NpOF2 (P63mc) was studied in r2SCAN+rVV10, where its density equals 10.17 g/cm³ and its cohesive energy equals 6.24 eV/atom.
Within DFT-PBE, trigonal sodium manganese vanadium fluoride (NaMnVF6) (P-31c, trigonal) is found to have a density of 3.48 g/cm³, an energy above competing phases of 30 meV/atom and a cohesive energy of 4.58 eV/atom.
triclinic iron(II) phosphite (P-1, triclinic) was studied in r2SCAN+U, where its density equals 3.09 g/cm³ and its energy above competing phases equals 0 meV/atom.
rhombohedral ordered HgI0.5Br1.5 (R-3, rhombohedral) was studied in r2SCAN+rVV10, where its density equals 5.96 g/cm³, its energy above competing phases equals 53 meV/atom and its cohesive energy equals 1.67 eV/atom.
Within r2SCAN+rVV10, RbTl2SbF6 (Fm-3m) is found to have a density of 5.68 g/cm³, an energy above competing phases of 203 meV/atom and a cohesive energy of 3.60 eV/atom.
tetragonal hafnium oxysulfide (P4/nmm, tetragonal) was studied in DFT-r2SCAN, where its density equals 9.30 g/cm³, its energy above competing phases equals 56 meV/atom and its cohesive energy equals 6.80 eV/atom.
tetragonal manganese(II) bromide (I-42d, tetragonal) was studied in r2SCAN+U+rVV10, where its density equals 3.86 g/cm³ and its energy above competing phases equals 90 meV/atom. In experiments on MnBr2 (hexagonal, P-3m1), the density is 4.38 g/cm³.
rhombohedral silicon carbide (R-3m, rhombohedral) was studied in DFT-PBE, where its density equals 3.13 g/cm³, its energy above competing phases equals 71 meV/atom and its cohesive energy equals 6.34 eV/atom. Measurements on SiC (phase not stated) find a density of 3200 kg/m³ (filament) and a cohesive energy of 294.9 kcal/mol.
α-vanadium pentoxide (Pmmn, orthorhombic) was studied in r2SCAN+rVV10, where its density equals 3.50 g/cm³ and its cohesive energy equals 5.94 eV/atom. In the lab, V2O5 (Pmmn) shows a density of 3.35 g/cm³ (298 K) and a cohesive energy of 5.68 eV per atom (atomization enthalpy at 298 K, from measured heats, thermochemical cycle).
tetragonal TaBeBC (P4/nmm, tetragonal) was studied in DFT-PBE, where its density equals 9.76 g/cm³, its energy above competing phases equals 312 meV/atom, its cohesive energy equals 6.70 eV/atom and its states at Fermi level equals 0.24 per eV per atom.
Within DFT-PBE, MnRhGe (Pnma) is found to have a density of 8.66 g/cm³, an energy above competing phases of 33 meV/atom, a cohesive energy of 4.78 eV/atom and a states at Fermi level of 0.43 per eV per atom.
hexagonal lithium calcium borate (P-6, hexagonal) was studied in DFT-r2SCAN, where its density equals 2.65 g/cm³, its energy above competing phases equals 19 meV/atom and its cohesive energy equals 5.92 eV/atom.
rhombohedral manganese vanadium oxide (Mn2V3O8) (R-3, rhombohedral) was studied in r2SCAN+U, where its density equals 4.35 g/cm³ and its energy above competing phases equals 88 meV/atom.
Within DFT-r2SCAN, AgSnF8 (C2/m) is found to have a density of 4.59 g/cm³ and a cohesive energy of 3.04 eV/atom.
monoclinic sodium copper iron selenide (NaCuFe2Se4) (Cm, monoclinic) was studied in DFT-r2SCAN, where its density equals 4.34 g/cm³ and its cohesive energy equals 3.62 eV/atom.
Within rev-vdW-DF2, rhombohedral LaHCl (R-3m, rhombohedral) is found to have a density of 4.39 g/cm³, an energy above competing phases of -20 meV/atom and a states at Fermi level of 0.19 per eV per atom.
Within DFT-r2SCAN, Ti4Si2O11 (P-1) is found to have a density of 3.87 g/cm³, an energy above competing phases of 33 meV/atom, a cohesive energy of 6.63 eV/atom and a states at Fermi level of 0.08 per eV per atom.
Within DFT-r2SCAN, tetragonal ThMnAsN (P4/nmm, tetragonal) is found to have a density of 8.20 g/cm³, an energy above competing phases of -167 meV/atom and a cohesive energy of 5.64 eV/atom.
Within r2SCAN+rVV10, RbTiBr3 (P63/mmc) is found to have a density of 4.15 g/cm³, an energy above competing phases of -43 meV/atom and a cohesive energy of 3.69 eV/atom.
Within DFT-r2SCAN, half-Heusler ZrPdPb (F-43m) is found to have a density of 10.07 g/cm³, an energy above competing phases of -105 meV/atom and a cohesive energy of 4.83 eV/atom.
Within r2SCAN+rVV10, monoclinic cesium sodium cobalt iodide (CsNaCoI4) (P21, monoclinic) is found to have a density of 4.31 g/cm³, an energy above competing phases of 16 meV/atom and a cohesive energy of 2.86 eV/atom.
Within r2SCAN+U, rhombohedral lithium vanadium rhenium oxide (LiVRe2O6) (R3, rhombohedral) is found to have a density of 8.48 g/cm³.
Within DFT-r2SCAN, RbAlF4 (P4/mmm) is found to have a density of 3.73 g/cm³, an energy above competing phases of -16 meV/atom and a cohesive energy of 4.96 eV/atom.
Within r2SCAN+U, monoclinic cerium uranium oxide (CeU2O7) (Cm, monoclinic) is found to have a density of 9.69 g/cm³ and an energy above competing phases of 125 meV/atom.
Within DFT-r2SCAN, tetragonal Ra2Fe2OS2F2 (I4/mmm, tetragonal) is found to have a density of 6.61 g/cm³, an energy above competing phases of 67 meV/atom and a cohesive energy of 4.81 eV/atom.
Within DFT-r2SCAN, RbSrBi (Pnma) is found to have a density of 4.78 g/cm³ and a cohesive energy of 2.49 eV/atom.
Gd2CuAgGe2 (Pmn21) was studied in DFT-r2SCAN, where its density equals 8.53 g/cm³, its cohesive energy equals 4.43 eV/atom and its states at Fermi level equals 0.123 per eV per atom.
Within DFT-r2SCAN, MgMn2MoO6 (R3) is found to have a density of 4.99 g/cm³ and a cohesive energy of 5.32 eV/atom.
CeIrSi (Pnma) was studied in DFT-r2SCAN, where its density equals 10.77 g/cm³, its cohesive energy equals 6.28 eV/atom and its states at Fermi level equals 0.53 per eV per atom.
Within DFT-r2SCAN, triclinic lithium cobalt oxide (P-1, triclinic) is found to have a density of 5.10 g/cm³, an energy above competing phases of 90 meV/atom and a cohesive energy of 4.66 eV/atom. As measured, LiCoO2 (R-3m) has a density of 5.1 g/cm³.
triclinic PbP2O6 (P-1, triclinic) was studied in r2SCAN+rVV10, where its density equals 4.85 g/cm³. In the lab, PbP2O6 (amorphous) shows a density of 5 g/cm³ (melt-quenched glass).
Within DFT-HSE06, SrSm2BeO5 (P2221) is found to have a density of 7.16 g/cm³ and an energy above competing phases of 35 meV/atom.